Calculated properties

r2SCAN meta-GGA run on Ta solute at the Σ9 (221)[1-10] STGB in fcc Ir, Ir-site substitution, solute areal density 1.13 nm⁻² finished: nearest-neighbor Ta-Ir distance (shortest) = 2.66 angstrom, tantalum solute charge by Bader partitioning = 1.79 e, segregation-induced normal expansion of the grain boundary, relative to the undecorated boundary = 0.01 angstrom